Computed values

## MnFe4 (space group Fmmm), (010) surface, 3.9 Å film
AM05 results
remark: doubtful
magnetization M: 1.8 Bohr magnetons per atom

## monoclinic lanthanum aluminum germanide (La3Al4Ge2) (space group C2/m, #12), Bi atom occupying a Ge lattice site (Bi_Ge), 1 of 6 replaced
PBEsol results
substitution energy: 0.8 eV